First-principles data

Formula & Symmetry & Method & Volume [Å³/atom] \\
\hline
GeSi$_6$C & P3m1 & optB86b-vdW & 18 \\